PET-MAD-S 1.6 (machine-learned potential) predicts that B2 rhodium aluminide [Pm-3m, cubic] has a volume of 13 Å^3/atom.